compound; space group; theory; bulk modulus [GPa]
Ca1 O6 Os2; P42/mnm, #136; r²SCAN; 212
Bi1 Rb1 Sn1; I-42d, #122; r²SCAN; 13
Ti2Ge2N5; P-3m1; r²SCAN; 107
Ge1 Si5; Pbam, #55; r²SCAN; 88
Cs1 Ga5 Sb6; Pnn2, #34; r2SCAN+rVV10; 37
Cr2GaB; P63/mmc; GGA-PBEsol; 193
B3 Mo1 W2; Cmcm, #63; r2SCAN+D4; 355
C3 Hf1 N1 Nb3; P4/mmm, #123; r²SCAN; 282